DFT results

## Ni$_5$Os$_4$ (No. 139)
r2SCAN+rVV10 results
mean density of states in a window of roughly ±0.2 eV centred on E$_F$: 1.144 states/eV per atom

## pyrochlore Ru$_2$Y$_2$O$_7$, -3% biaxial strain in the (001) plane
MACE-MPA-0 (machine-learned potential) results
cell volume per atom: 11.9 A^3/atom

## MoV$_3$Nb$_2$ (No. 166), on the lattice of Nb2Cr3Mo
DFT (PBEsol) results
calculated energy band gap: 0.00 eV

## CoNbGe (No. 62)
DFT (PBEsol) results
heat of formation: -0.55 eV/atom

## Mn2IrCo2PdGa2 (P-4m2)
optB86b-vdW results
magnetization M: 1.14 Bohr magnetons per atom

## PbSi5Ge6 (P3m1), at 1.5 GPa
MACE-MPA-0 (machine-learned potential) results
cell volume per atom: 22.8 A^3/atom

## AlAgSe$_2$ (No. 115), -3% biaxial strain in the (001) plane
r2SCAN meta-GGA results
strong-absorption edge at α = 10 × 10⁴ cm⁻¹: 3.296 eV
589 nm reflectivity: 21.30 %
real refractive index (589 nm): 2.708
k (589 nm): 0.120
real refractive index (193 nm): 2.409
k (193 nm): 1.827
measured: unstrained AlAgSe2 (chalcopyrite, I-42d): refractive index = 2.47

## Pt$_{10}$Mn$_2$AsP (No. 139), no spin
HISS results
mean density of states in a window of roughly ±0.4 eV centred on E$_F$: 0.265 states/eV per atom
energy relative to the FM-initialized state: 4721 meV per Mn atom

## BiSn$_2$SbTe$_5$ (No. 1), P1 order with 33% unlike pairs
Hartree-Fock results
remark: doubtful: it includes the strain energy of another functional's geometry
total energy with respect to the Cm-ordered phase: 20.80 meV per atom

## C$_6$H$_2$Cl$_2$O$_4$ (No. 14)
HSE06+D3(BJ) results
calculated energy band gap: 1.87 eV

## Sr$_2$NaKCl$_6$ (No. 146)
HSEsol results
calculated direct band gap: 6.525 eV

## triclinic tetrathiafulvalene (C$_6$H$_4$S$_4$), at 4 GPa
HSE06+D3(BJ) results
calculated energy band gap: 2.19 eV